Computed values

With DFT (PBEsol), we obtain for Mo₇RuN₈ in No. 164 (-0.5% biaxial strain in the (0001) plane) an average DOS within approximately ±0.4 eV of the Fermi level of 0.475 states/eV per atom, an energy relative to the unstrained structure of 1.263 meV/atom and a mean biaxial stress (tension positive) of -3.721 GPa.
Calculations on LiGaBr4 in Cmmm with PBE+D3(BJ) yield a min. optical phonon freq. at Γ (imag. as negative) of -63.03 cm⁻¹.
Calculations on NbTaO₄ in No. 31 with PET-MAD-S 1.6 (machine-learned potential) yield a bulk elastic modulus of 224 GPa.
Calculations on YPd3B in Pm-3m with DFT (PBEsol) yield an average DOS within approximately ±0.2 eV of the Fermi level of 0.618 states/eV per atom.